HSE06-D3(BJ)//r2SCAN+rVV10 with a CCSD(T) cluster correction gives the reaction AlCl3(g) → AlCl2* + Cl* (dissociative adsorption) at two bonded surface atoms (bare Si and bare Si) on otherwise H-terminated Si(110) (surface supercell of 1.25 nm²) (remark: not checked against measurements) a reaction energy relative to the separated reactants of -2.17 eV. RPBE//rev-vdW-DF2 gives the elementary step CHCHC* + * → CHC* + CH* on Ir(111) (remark: not checked against measurements) a ΔE of reaction with adsorbates at infinite separation of 0.01 eV. RPBE//r2SCAN+rVV10 predicts that the reaction C5H13O2Si* + H2O → C5H14O3Si + H* at a full inhibitor layer of trimethoxy(propyl)silane (bound by Si(nPr)(OMe)3 → SiC5H13O2* + CH2O* + ½ H2; 2.0 per nm²) on bare Mo(110) (1.54 nm² cell) (remark: r2SCAN+rVV10 missed its lab check on layers' densities and losses) has a reaction energy to the adsorbed products, relative to the separated reactants of 0.11 eV, a ΔE$_{rxn}$ (separated reactants → separated products) of -1.44 eV, a reaction energy including product desorption, relative to the separated reactants, with the surface annealed of -1.84 eV and a by-product desorption energy of -1.55 eV. RPBE//r2SCAN+rVV10 gives the etch step *Ru + *O → RuO(g) (the Ru is an adatom, and takes O from the terrace) on Ru(0001) with 1.0 O per nm² on its terrace (1.01 nm² cell) (remark: not checked against measurements; its electronic state is in doubt; the open-shell product is less sure) a reaction energy to the separated products of 4.25 eV, an E$_{des}$ of the gaseous product of 4.05 eV and a negative of the adsorption energy of the gaseous product in its most stable adsorbed form found of 4.59 eV. RPBE//rev-vdW-DF2 predicts that cyclo[C(CH$_{2}$)CHCHCHCH]* → cyclo[C(CH)CHCHCHCH]* + H* on Rh(211) (remark: not checked against measurements) has a ΔE of reaction with adsorbates at infinite separation of 0.47 eV. r2SCAN+rVV10//rev-vdW-DF2 predicts that the elementary step MoO$_{2}$(NH$_{3}$)Br$_{2}$* → MoO$_{2}$(NH$_{2}$)Br$_{2}$* + H* on β-Mo$_{2}$N(001) (Mo/N termination) (remark: this method puts whole depositions too far uphill) has a ΔE of reaction with adsorbates at infinite separation of 0.29 eV. RPBE//rev-vdW-DF2 gives the reaction AlH2(Cp)* → AlH2* + (Cp)* on Al/Ni-terminated NiAl(110) (remark: this method puts whole depositions too far uphill) a ΔE of reaction with adsorbates at infinite separation of 0.86 eV. optB88-vdW//r2SCAN+rVV10 predicts that the reaction SiMe(NMe2)3 → C7H20N3Si* + H* (by C-H scission; SiMe(NMe2)3 = tris(dimethylamino)(methyl)silane) on bare copper(111) (supercell area of 0.88 nm²) (remark: not checked against measurements) has a reaction energy to the adsorbed products, relative to the separated reactants of -0.33 eV. rev-vdW-DF2//r2SCAN+rVV10 gives the reaction O-SiH(NMe2)2* + O → O-Si(NMe2)2* + OH (hydrogen abstraction by a radical; following O-H* + SiH(NMe2)3 → O-SiH(NMe2)2* + HNMe2; the grafted Si is bonded to one O of the surface) on α-cristobalite SiO2(101) with 4.9 single silanols per nm² (1.63 nm² cell) (remark: not checked against measurements) a reaction energy at the most stable site found, from separated reactants to separated products of -0.67 eV. rev-vdW-DF2 predicts that the reaction TiCp2* + H* → Ti(Cp)* + CpH* on Si-terminated C54-TiSi2(111) (remark: this method puts whole depositions too far uphill) has a ΔE of reaction with adsorbates at infinite separation of -0.64 eV. r2SCAN+rVV10//rev-vdW-DF2 gives the surface reaction CH$_{3}$CH(CH$_{3}$)O_ads → CH$_{3}$C(CH$_{3}$)O_ads + H_ads on single-crystal W(110) (remark: not checked against measurements) a ΔE of reaction with adsorbates at infinite separation of -0.24 eV. RPBE//r2SCAN+rVV10 predicts that the reaction NH2* + H* → NH3(g) (recombinative desorption) at an adatom and the nearest rest atom (N-H and Al-NH2) on otherwise H-covered AlN(0001)-2×2 with N adatoms (simulation cell of area 1.00 nm²) (remark: not checked against measurements) has a reaction energy to the separated products of 3.00 eV, a reaction energy (to the adsorbed products, before desorption) of 1.78 eV and a gaseous product desorption energy of 1.22 eV. r2SCAN+rVV10//rev-vdW-DF2 gives SiF$_{2}$N(CH$_{3}$)$_{2}$_ads → SiFN(CH$_{3}$)$_{2}$_ads + F_ads on silicon-terminated tetragonal WSi$_{2}$(112) (remark: not checked against measurements) a ΔE of reaction with adsorbates at infinite separation of 0.37 eV. ωB97M-V//r2SCAN+rVV10 predicts that the reaction [C2H3O2]* + WF6 → F* + [C2H3O2]WF5* at a full inhibitor layer of acetic acid (bound by AcOH + OH* → C2H3O2* + H2O; 5.4 per nm²) on amorphous Al$_{2}$O$_{3}$ film surface with an areal OH density of 7.2/nm² (supercell area of 1.11 nm²) (remark: not checked against measurements; one patch of a glass that a learned potential made; other bonds change too; the reference layer relaxed to a lower form; the slab has a lower form) has a reaction energy to the adsorbed products, relative to the separated reactants of 0.10 eV. r2SCAN+rVV10//rev-vdW-DF2 gives the reaction Mo(N(CH3)2)2* → Mo(CH3NCH2)(N(CH3)2)* + H* on Si-terminated Mo3Si(110) (remark: this method puts whole depositions too far uphill) a ΔE of reaction with adsorbates at infinite separation of 0.16 eV.